DFT results

ScAl₇N₈ [Cm], point defect Pd_Al, ordered alloy, Wyckoff position 2a, coordinated by 4 N at an average distance of 1.91 Å by HSE -> d_min(Pd–N), q = -1 2.12 Å, displacement of Pd from the lattice site in charge state -1 0.13 Å, d_min(Pd–N), q = -2 2.17 Å, displacement of Pd from the lattice site in charge state -2 0.26 Å, d_min(Pd–N), q = -3 2.21 Å, displacement of Pd from the lattice site in charge state -3 0.41 Å
BN [F-43m], Pd on B's site by DD-RSH-CAM -> d_min(Pd–N), q = +2 1.85 Å, displacement of Pd from the lattice site in charge state +2 0.06 Å, d_min(Pd–N), q = +1 1.85 Å, displacement of Pd from the lattice site in charge state +1 0.01 Å, d_min(Pd–N), q = 0 1.89 Å, displacement of Pd from the lattice site in charge state 0 0.01 Å
InAl₇N₈ [Cm], point defect Pdᵢ, ordered alloy by HSE -> d_min(Pd–N), q = +3 2.06 Å, d_min(Pd–N), q = +2 2.11 Å, d_min(Pd–N), q = +1 2.00 Å, d_min(Pd–N), q = 0 2.00 Å